Computed values

Task: estimate the r²SCAN+rVV10 result for Bi4Pt3 (space group C2/m).
Answer: first-neighbor distance r(Pt–Bi) 2.75 angstrom

Q: What does r²SCAN give for AgScZn4 (space group P6/mmm)?
A: The reflectivity (450 nm) is 52 %, the reflectivity (550 nm) is 54 %, the reflectivity (633 nm) is 59 % and the reflectivity (650 nm) is 60 %.

Task: estimate the r²SCAN+U+rVV10 result for Cl6Cs2GaTi (space group Immm).
Answer: effective mass of holes in the c direction 15 m_e, mh* along a 31 m_e and mh* (∥ b) 33 m_e

Q: What does r²SCAN+U give for alpha-CoV2O6 (space group C2/m)?
A: The elastic modulus c46 is -6.3 GPa.